First-principles data

Q: What does DFT (PBE) give for SiZr2TiO8 (P-4m2)?
A: The conduction-band effective mass is 0.45 mₑ.

Q: What does PET-OMat-S (machine-learned potential) give for TiSn3S4Se4 (No. 12) (+2.4% uniaxial strain parallel to [001])?
A: The volume is 25.5 Å³ per atom.

Q: What does PET-OMat-S (machine-learned potential) give for ordered Si0.5Ge0.5 (No. 25) (biaxial ε_∥ = +1.6%, (001) plane)?
A: The lowest zone-centre optic mode frequency (negative when imaginary) is 98.60 cm⁻¹.

Task: estimate the DFT (PBEsol) result for ZrAgSiAs (No. 129).
Answer: density 7.237 g/cc, average nearest-neighbour interatomic distance 2.699 Å, cell parameter a 3.732 Å, c-axis length 9.954 Å and mean Ag-site bond distance (CN = 8) 2.709 Å

Task: estimate the DFT-LDA result for MoSeTe (No. 187) (remark: doubtful: it includes the strain energy of another functional's geometry).
Answer: formation energy from the elements -0.45 eV/atom

Task: estimate the r2SCAN meta-GGA result for TaVO5 (No. 26) (at the lattice parameters of TaNbO5).
Answer: average nearest-neighbour interatomic distance 1.789 Å and mean V-site bond distance (CN = 5) 1.820 Å

Task: estimate the DFT (PBEsol) result for CrFeCoAg (No. 216) (at the lattice parameters of CrFeCoZn).
Answer: average nearest-neighbour interatomic distance 2.499 Å and mean Ag-site bond distance (CN = 8) 2.499 Å

Q: What does PBE+D3(BJ) give for Hg2ZnTe3 (No. 5)?
A: The conduction-band effective mass is 0.24 mₑ.

Q: What does DFT (PBE) give for PtCd2Zn (P4/mmm) (+1% uniaxial strain along [001])?
A: The calculated energy gap is 0.00 eV.

Task: estimate the DFT (PBE) result for TbIrSi2 (Immm) (-1% uniaxial strain along [100]).
Answer: volume 17.8 Å³ per atom

Task: estimate the DFT (PBEsol) result for CoNi4Cu5 (No. 187) (biaxial ε_∥ = +1.5%, (0001) plane).
Answer: ε_⊥ (normal to the (0001) plane) -0.949 %

Q: What does revTPSS give for ScBN2 (No. 156)?
A: The calculated E_g (direct) is 2.080 eV.

Task: estimate the DFT (PBEsol) result for a sheet of HfSSe.
Answer: calculated energy gap 0.56 eV

Q: What does HSE06@PBE give for Al3GaSb2As2 (No. 42) (biaxial ε_∥ = +0.8%, (001) plane)?
A: The calculated E_g (direct) is 1.063 eV.

Q: What does DFT (PBEsol) give for BaSrTi2O6 (No. 25) ([100] axis strained by +2.25%, remaining dimensions unchanged)?
A: The average nearest-neighbour interatomic distance is 2.087 Å, the minimum first-shell coordination distance d_min of Ba is 2.790 Å and the longest Ba–X distance (X = first-shell neighbor) is 2.882 Å.

Task: estimate the DFT (PBE) result for W2Nb (No. 139).
Answer: density of states within about 0.2 eV of the Fermi energy 0.392 states/eV per atom and ⟨v_F⟩ 8.378 10⁵ m/s

Task: estimate the DFT-LDA result for HfZrTiN3 (No. 156).
Answer: density of states within about 0.2 eV of the Fermi energy 0.350 states/eV per atom

Task: estimate the DFT (PBEsol) result for Au3Zn2 (No. 166).
Answer: volume 15.7 Å³ per atom

Q: What does DFT (PBE) give for MnCoNi6 (No. 123) (+3% uniaxial strain parallel to [001])?
A: The magnetic moment per atom is 1.12 μB per atom.

Q: What does PET-MAD-S 1.6 (machine-learned potential) give for pyrite-type CdS2?
A: The longitudinal acoustic velocity (polycrystalline average) is 4.624 km/s, the transverse wave speed c_T in a polycrystalline solid is 2.427 km/s and the elastic Debye temperature θ_D is 291.7 K.

Task: estimate the GW (G₀W₀@PBE) result for ScGaO3 (No. 161).
Answer: calculated E_g (direct) 5.233 eV

Task: estimate the DFT (PBEsol) result for ordered Zr0.75Hf0.25O2 (No. 38) (biaxial ε_∥ = -1.5%, (001) plane).
Answer: strain energy per atom 9.331 meV atom⁻¹ and average of the two in-plane principal stresses (tension taken as positive) -8.964 GPa

Task: estimate the DFT-LDA result for NiCuAl6 (No. 187) (under 6 GPa pressure).
Answer: density of states within about 0.2 eV of the Fermi energy 0.475 states/eV per atom

Task: estimate the SevenNet-l3i5 (machine-learned potential) result for MgYLuGe2 (No. 65).
Answer: G_H 34.06 GPa, VRH-averaged elastic modulus E 88.38 GPa, Poisson's ratio (Voigt–Reuss–Hill average) 0.298, longitudinal acoustic velocity (polycrystalline average) 4.245 km/s, transverse wave speed c_T in a polycrystalline solid 2.279 km/s and elastic Debye temperature θ_D 270.6 K